{"formula": "amorphous phase of In-Ga-Zn-O with 4:1:1 cation stoichiometry", "case": "In atom (bonded to 6 O; 3.65 Å from the defect) at an O vacancy holding one H (charge -1; as H on metal; the missing O was bonded to 2 In and 2 Ga; nearest metals Ga at 1.8 Å, Ga at 2.2 Å, In at 2.3 Å, In at 2.3 Å and Ga at 3.4 Å)", "xc": "r2SCAN", "remark": "such values missed their lab check, which had only other elements; a learned potential made the glass; the structure isn't a minimum in HSE06; it may ionize in a larger cell; metals trap two of the electrons, and in HSE06 such forms are almost never as stable as charge +1; the sign means little, as η is near 1", "QCC C_Q for In-115 [MHz]": 198, "EFG asymmetry parameter η": 0.97}
{"formula": "amorphous In-Ga-Zn oxide (In:Ga:Zn = 1:2:1)", "case": "In atom (bonded to 5 O at 2.06 to 2.23 Å), defect-free, quenched sample 1", "xc": "r²SCAN with semicore states", "remark": "such values missed their lab check, which had only other elements; a learned potential made the glass", "QCC C_Q for In-115 [MHz]": -228}
{"formula": "amorphous InGaZnO4 of low density (4.75 g/cm³)", "case": "In atom (bonded to 5 O; 3.70 Å from the defect) at an O vacancy holding one H (charge +1; as H on metal; the missing O was bonded to 3 In; nearest metals In at 2.2 Å, In at 2.2 Å, In at 3.0 Å, Zn at 3.2 Å and In at 3.7 Å)", "xc": "r2SCAN", "remark": "such values missed their lab check, which had only other elements; a learned potential made the glass", "QCC C_Q for In-115 [MHz]": 263, "EFG asymmetry parameter η": 0.63}
{"formula": "In-Ga-O in the amorphous phase (In:Ga at. ratio 3:1)", "case": "In atom (with a share of the trapped electrons; neighbours O at 2.11, 2.13, 2.23, 2.31 and 2.38 Å; nearest metal Ga at 2.78 Å; 1.95 Å from the defect) at an O vacancy (charge 0; the missing O was bonded to 2 In and 1 Ga; nearest metals Ga at 1.6 Å, In at 2.0 Å, In at 2.6 Å, In at 2.9 Å and In at 3.7 Å)", "xc": "HSE06 on r²SCAN geometries", "remark": "such values missed their lab check, which had only other elements; a learned potential made the glass", "QCC C_Q for In-115 [MHz]": 278, "EFG asymmetry parameter η": 0.53}
{"formula": "amorphous phase of In-Ga-Zn-O with 5:1:6 cation stoichiometry", "case": "In atom (neighbours O at 2.05, 2.12, 2.17, 2.17 and 2.20 Å; nearest metal Zn at 2.96 Å; 2.46 Å from the defect) at an O vacancy (charge +2; the missing O was bonded to 3 In; nearest metals In at 2.3 Å, In at 2.5 Å, In at 3.0 Å, In at 3.2 Å and In at 3.3 Å)", "xc": "LAK on r²SCAN geometries", "remark": "such values missed their lab check, which had only other elements; a learned potential made the glass; includes a lasting rearrangement of the glass; the sign means little, as η is near 1", "QCC C_Q for In-115 [MHz]": 301, "EFG asymmetry parameter η": 0.91}
{"formula": "amorphous phase of In-Ga-Zn-O with 2:1:1 cation stoichiometry", "case": "In atom (bonded to 6 O; 3.91 Å from the defect) at an O vacancy (charge 0; the missing O was bonded to 1 In, 1 Ga and 1 Zn; nearest metals Ga at 1.5 Å, In at 1.9 Å, Zn at 2.5 Å, Ga at 3.4 Å and Zn at 3.5 Å)", "xc": "r2SCAN", "remark": "such values missed their lab check, which had only other elements; a learned potential made the glass", "QCC C_Q for In-115 [MHz]": 229, "EFG asymmetry parameter η": 0.55}
{"formula": "amorphous phase of In-Ga-Zn-O with 4:2:3 cation stoichiometry", "case": "In atom (bonded to 5 O at 2.06 to 2.28 Å), defect-free, quenched sample 3", "xc": "HSE06 on r²SCAN geometries", "remark": "such values missed their lab check, which had only other elements; a learned potential made the glass", "QCC C_Q for In-115 [MHz]": 336}
{"formula": "amorphous phase of In-Ga-Zn-O with 3:1:2 cation stoichiometry", "case": "In atom (bonded to 6 O; 2.74 Å from the defect) at an O vacancy holding two H (charge +2; as one H on metal and a hydroxyl; the missing O was bonded to 2 In, 1 Ga and 1 Zn; nearest metals In at 2.0 Å, In at 2.2 Å, Ga at 2.2 Å, Zn at 2.9 Å and Ga at 3.4 Å)", "xc": "LAK on r²SCAN geometries", "remark": "such values missed their lab check, which had only other elements; a learned potential made the glass", "QCC C_Q for In-115 [MHz]": 225}
{"formula": "amorphous In2O3 (a-In2O3)", "case": "In atom (bonded to 5 O; 2.61 Å from the defect) at interstitial H (charge +1; as a hydroxyl; nearest metals In at 2.6 Å, In at 2.6 Å, In at 2.8 Å, In at 2.8 Å and In at 3.5 Å)", "xc": "HSE06 on r²SCAN geometries", "remark": "such values missed their lab check, which had only other elements; a learned potential made the glass; the sign means little, as η is near 1", "QCC C_Q for In-115 [MHz]": -276}
{"formula": "amorphous phase of In-Ga-Zn-O with 3:2:1 cation stoichiometry", "case": "In atom (bonded to 5 O and 1 H; to 6 O without the defect; 2.29 Å from the defect) at an O vacancy holding one H (charge -1; as H on metal; the missing O was bonded to 3 In and 1 Ga; nearest metals Ga at 2.0 Å, In at 2.3 Å, In at 2.3 Å, In at 2.8 Å and Zn at 3.5 Å)", "xc": "r2SCAN", "remark": "such values missed their lab check, which had only other elements; a learned potential made the glass; it may ionize in a larger cell; metals trap two of the electrons, and in HSE06 such forms are almost never as stable as charge +1; includes a lasting rearrangement of the glass", "QCC C_Q for In-115 [MHz]": 190, "EFG asymmetry parameter η": 0.80}
{"formula": "amorphous In-Ga-Zn oxide (In:Ga:Zn = 2:1:2)", "case": "In atom (with a share of the trapped electrons; neighbours O at 2.13, 2.17, 2.24 and 2.41 Å; nearest metal Zn at 2.53 Å; 2.88 Å from the defect) at interstitial H (charge -1; as a hydroxyl; nearest metals Zn at 2.6 Å, In at 2.7 Å, In at 2.7 Å, Zn at 2.9 Å and In at 2.9 Å)", "xc": "LAK on r²SCAN geometries", "remark": "such values missed their lab check, which had only other elements; a learned potential made the glass; it may ionize in a larger cell; metals trap two of the electrons, and in HSE06 such forms are almost never as stable as charge +1", "QCC C_Q for In-115 [MHz]": -311, "EFG asymmetry parameter η": 0.12}
{"formula": "In-Zn-O in the amorphous phase (In:Zn at. ratio 1:1)", "case": "In atom (bonded to 6 O; 3.73 Å from the defect) at an O vacancy holding one H (charge +1; as H on metal; the missing O was bonded to 4 In; nearest metals In at 2.1 Å, In at 2.1 Å, In at 2.4 Å, In at 2.5 Å and In at 3.6 Å)", "xc": "r2SCAN", "remark": "such values missed their lab check, which had only other elements; a learned potential made the glass", "QCC C_Q for In-115 [MHz]": 159, "EFG asymmetry parameter η": 0.87}